Calculated properties

zinc-blende GaSb (F-43m)
functional: PET-OMAD-S (machine-learned potential)
bulk modulus B: 48 GPa
measured: bulk modulus 56 GPa (zincblende)